When gaseous SiHEt2 (name: diethylhydridosilicon) is calculated with B2GP-PLYP-D3(BJ)//ωB97X-D3(BJ) (remark: not checked against measurements), the vertical ionisation energy (VIE) is 7.43 eV, the adiabatic ionization energy is 6.50 eV, the vertical electron affinity is 0.36 eV and the vertical photodetachment energy of the anion is 1.44 eV.